Calculated properties

compound & symmetry & theory & remark & result & measured \\
\hline
Co₂CuKSe₃ & No. 69 & r2SCAN & - & site magnetic moment (max.) 2.06 μB; saturation magnetisation μ_0M_s 0.00 T; energy change from FM to the most stable non-FM ordering -7 meV per magnetic atom & - \\
CuCo2S3 & Cc & r2SCAN & - & site magnetic moment (max.) 1.97 μB; saturation magnetisation μ_0M_s 0.01 T; modulus of the electron spin polarization P(EF) 10 %; energy change from FM to the most stable non-FM ordering -178 meV per magnetic atom & - \\
Co₂CuLi₂O₆ & No. 12 & r²SCAN+U & - & site magnetic moment (max.) 0.48 μB; saturation magnetisation μ_0M_s 0.00 T; energy change from FM to the most stable non-FM ordering -2 meV per magnetic atom & - \\
O₈Rb₃Se₂ & No. 12 & r2SCAN & the magnetic order is undecided & site magnetic moment (max.) 0.16 μB; saturation magnetisation μ_0M_s 0.05 T; energy change from FM to the most stable non-FM ordering 0.0 meV per magnetic atom & - \\
Mg₂O₄Tc & No. 74 & r2SCAN & - & site magnetic moment (max.) 1.75 μB; saturation magnetisation μ_0M_s 0.45 T & - \\
MnCrVO4 & Imma & r²SCAN+U & the magnetic order is undecided & site magnetic moment (max.) 4.02 μB; saturation magnetisation μ_0M_s 0.15 T; energy change from FM to the most stable non-FM ordering -27 meV per magnetic atom & - \\
T-La2CuO4 & I4/mmm & r2SCAN & - & site magnetic moment (max.) 0.50 μB; saturation magnetisation μ_0M_s 0.00 T & La2CuO4 (Cmce): ordered moment 0.5 μB (for Cu, approximate) \\
Co₇Ge₆Sc₄ & No. 229 & r2SCAN & - & site magnetic moment (max.) 0.88 μB; saturation magnetisation μ_0M_s 0.00 T; modulus of the electron spin polarization P(EF) 0.0 % & - \\
CuFe₄Li₃O₁₂ & No. 71 & r2SCAN & - & site magnetic moment (max.) 2.55 μB; saturation magnetisation μ_0M_s 0.00 T; modulus of the electron spin polarization P(EF) 0.0 % & - \\
Li2CoVO4 & R-3m & r2SCAN & - & site magnetic moment (max.) 1.37 μB; saturation magnetisation μ_0M_s 0.00 T & - \\
NaNi₅O₆ & No. 12 & r2SCAN & - & site magnetic moment (max.) 1.58 μB; saturation magnetisation μ_0M_s 0.11 T; modulus of the electron spin polarization P(EF) 100 %; energy change from FM to the most stable non-FM ordering -81 meV per magnetic atom & - \\
F₆Mn₂Ni & No. 10 & r²SCAN+U & - & site magnetic moment (max.) 4.27 μB; saturation magnetisation μ_0M_s 0.80 T; energy change from FM to the most stable non-FM ordering -17.6 meV per magnetic atom & - \\